GeSi3O8 [C2]; GGA-PBEsol; average electron effective mass 0.60 mₑ
Sb2AlGaN4 [Pm]; GGA-PBE; average electron effective mass 0.85 mₑ
LaScNb2O8 [I-4], -3% uniaxial strain along [001]; mBJ; average electron effective mass 4.45 mₑ
CsMnCl3 [R-3m], +3% [1-100] uniaxial strain; r²SCAN (remark: not the ground state); average electron effective mass 1.43 mₑ
SnSi2O6 [C2], -1.6% biaxial strain in the (001) plane; GGA-PBEsol; average electron effective mass 0.55 mₑ
Pb4S3Se [Imma]; GGA-PBE; average electron effective mass 0.14 mₑ
CdZrO3 [R3c]; GGA-PBEsol; average electron effective mass 0.41 mₑ
Si2GeO6 [C222], -2% isotropic strain within the (001) plane; GGA-PBE; average electron effective mass 0.54 mₑ
Hf2SnSiO8 [Cmm2], +1.5% isotropic strain within the (010) plane; PW91; average electron effective mass 0.43 mₑ
CdS [P6_3mc]; r²SCAN; average electron effective mass 0.15 mₑ; vs experimental value: CdS (wurtzite, zincblende): electron mass 0.21 m_e (300 K)
WMo3Se4Te4 [Imm2], (010) in-plane biaxial strain of +2.25%, no out-of-plane cell relaxation; GGA-PBE; average electron effective mass 0.65 mₑ
K2CdSe2O6 [R-3m]; PW91; average electron effective mass 0.62 mₑ
ZrTiO4 [Pc], +1.5% [100] uniaxial strain; GGA-PBE (remark: doubtful); average electron effective mass 2.26 mₑ
InGa5Te6, sheet, -2.4% biaxial strain in its plane; r²SCAN; average electron effective mass 0.40 mₑ
GaAlO3 [R3c], at 2.5 GPa; rev-vdW-DF2; average electron effective mass 0.33 mₑ
TiGeSi2O8 [Immm], -2% isotropic strain within the (100) plane; GGA-PBEsol; average electron effective mass 1.00 mₑ
ScCu2InO4 [C2/m], (010) in-plane biaxial strain of +3%, no out-of-plane cell relaxation; PBEsol+U; average electron effective mass 0.45 mₑ
Ba4PdO6 [R-3c], +2.4% isotropic strain within the (10-10) plane; GGA-PBE (remark: doubtful); average electron effective mass 2.26 mₑ
Be4I5Br3 [P1], -1% isotropic strain within the (001) plane; r²SCAN+D3(BJ); average electron effective mass 0.87 mₑ
ZrTi3O8 [Cm], (010) in-plane biaxial strain of +3%, no out-of-plane cell relaxation; vdW-DF-C09; average electron effective mass 0.82 mₑ
Ti3SnO8 [C2/m], -1.2% biaxial strain in the (001) plane; GGA-PBE; average electron effective mass 0.74 mₑ
MgZnO2 [P3m1]; WC; average electron effective mass 0.24 mₑ
Mo2SSe2Te [Cm], uniaxial [001] strain of +2.4%, laterally clamped; r²SCAN+D3(BJ); average electron effective mass 0.59 mₑ
otavite (CdCO3), (0001) in-plane biaxial strain of +4.5%, no out-of-plane cell relaxation; rVV10; average electron effective mass 0.49 mₑ
Al3As2Sb [I-4m2]; PBE+D3; average electron effective mass 0.12 mₑ
Cu2PbO2 [C2/c], +2.25% [001]/[010] shear strain; GGA-PBEsol; average electron effective mass 0.39 mₑ
W4S7Se [P3m1]; optB88-vdW (remark: doubtful); average electron effective mass 0.61 mₑ
KLiTa2O6 [R3]; rSCAN; average electron effective mass 2.68 mₑ
Mg2CdZnO4 [Pm], -1.6% isotropic strain within the (001) plane; GGA-PBE; average electron effective mass 0.25 mₑ
Al6P3As2Sb [C2]; GGA-PBEsol; average electron effective mass 0.27 mₑ
cubic K2TeCl6 [Fm-3m]; r²SCAN; average electron effective mass 0.56 mₑ
PbZrO2Se [P4/mmm], under an applied pressure of 12 GPa; r²SCAN; average electron effective mass 0.14 mₑ